Computed values

[r2SCAN with semicore states] amorphous InGaZnO4 of low density (4.75 g/cm³), O atom (bonded to 2 In and 1 Zn at 1.95 to 2.06 Å), defect-free, quenched sample 3 (remark: such values missed their lab check; a learned potential made the glass): ¹⁷O quadrupolar coupling constant C_Q = 5.39 MHz